- Ti3Mo (space group Fm-3m): PET-OMat-S (machine-learned potential) (remark: doubtful: the cell and its end members may not have kept one structure) mixing energy relative to Mo and Ti in the Im-3m structure -75.10 meV per atom
- TiMo (space group Pm-3m): HSE06 hybrid DFT (remark: doubtful: it includes the strain energy of another functional's geometry) mixing energy relative to Mo and Ti in the Im-3m structure -48.00 meV per atom